Calculated properties

According to SevenNet-0 (machine-learned potential), orthorhombic Ga$_2$Fe$_3$Ge$_4$ [Cmcm, #63] (remark: doubtful: it relaxed to a cell whose proportions differ from the given one's by over 8%) has a ΔE$_f$ of -0.1 eV atom⁻¹.

According to BEEF-vdW, a sheet of monoclinic W$_2$NbS$_4$Te$_2$ [Cm, #8] (2L) has a density of states within about 0.2 eV of the Fermi energy of 0.404 states/eV per atom.

According to r²SCAN+D3(BJ)-ATM, a neutral La-on-Sc antisite (next to 12 Al, 3 La and 1 Sc) in trigonal Al$_8$Sc$_3$La [P3m1, #156] (36-atom supercell, referenced to the pure elements) has a formation energy E$_f$ of 0.0 eV.

According to DFT (PBEsol), Ir2MgAl [P4/mmm] has an elastic stiffness coefficient c$_{33}$ of 342.9 GPa, an elastic stiffness coefficient c$_{44}$ of 130.6 GPa, a Poisson's ratio ν$_H$ in the Hill approximation of 0.259, a longitudinal wave velocity of the polycrystalline aggregate of 5.282 km/s, an aggregate shear-wave velocity V$_S$ of 3.014 km/s and a Debye temperature from elastic constants of 415.1 K.

According to DFT (PBEsol), a P-for-S substitution (next to 1 Co and 3 Cr) in cubic GaCoCr$_4$S$_8$ [F$\bar{4}$3m, #216] (sublattice concentration 1/32) (remark: doubtful) has an energy of substitution of -0.9 eV.

According to DFT (PBEsol), a (001) film of MnYGe (thickness: approx. 14 Å, indexing: ordered cell) has a work function φ of 3.0 eV.

At the PBEsol+DMFT level, hexagonal Ni$_5$Sc [P6/mmm, #191] shows a largest local d moment surviving at long times in the paramagnet of 0.171 Bohr magnetons and a maximum instantaneous local moment of a d shell of 1.030 Bohr magnetons.

According to DFT (PBEsol), the hexagonal Sn$_2$CuCo(11$\bar{2}$0) surface [P$\bar{6}$m2, #187] (4.0 Å thin film) has a mean nearest-neighbour (NN) spacing of 2.496 Å, a film thickness t from the outermost nuclear positions of 2.975 Å and a shortest interatomic distance d$_{min}$ of 2.459 Å.